Calculated properties

At the DFT-r2SCAN level, Na7O2I2Cl (I4/mmm, tetragonal) shows a Bader volume averaged over Na sites of 9.7 Å3, a Bader volume averaged over O sites of 22.1 Å3, a Bader volume averaged over I sites of 54.1 Å3 and a Bader volume averaged over Cl sites of 39.8 Å3.
According to DFT-r2SCAN, AgKF3 (Pnma, orthorhombic) has a theoretical bandgap energy of 0.29 eV.
At the DFT-r2SCAN level, GaPt2Ba2 (C2/c, monoclinic) shows a free-carrier plasma energy without interband screening of 1.94 eV, a smallest principal Drude plasma energy ħω_p of 1.53 eV, a first (lowest) plasmon energy of 10.65 eV, a plasmonic quality factor −ε_1/ε_2 at 633 nm of 0.16, a percentage of solar radiation absorbed by an opaque slab of 46 % and a T_lum (film thickness 10 nm) of 33 %.
At the r²SCAN+rVV10 level, K2NaInCl6 (P21/c) shows a theoretical bandgap energy of 4.29 eV.
At the DFT-HSE06 level, Sr3AsN (Imma, orthorhombic) shows a theoretical bandgap energy of 1.48 eV.
According to DFT-r2SCAN, CuPtTi2 (P4/mmm, tetragonal) has an Im ε_inter at ħω = 0.5 eV of 78, an Im ε_inter at ħω = 0.75 eV of 42, an Im ε_inter at ħω = 1 eV of 36, an Im ε_inter at ħω = 1.25 eV of 28, an Im ε_inter at ħω = 1.5 eV of 23 and an Im ε_inter at ħω = 2 eV of 15.
According to r²SCAN+rVV10, Rb3SF (P4/mbm) has a mean Bader effective charge Q_B of Rb of 0.81 e, a mean Bader effective charge Q_B of S of -1.55 e and a mean Bader effective charge Q_B of F of -0.88 e.
According to DFT-r2SCAN, V2Si (Pnma, orthorhombic) has a Bader volume averaged over V sites of 11.0 Å3 and a Bader volume averaged over Si sites of 16.8 Å3.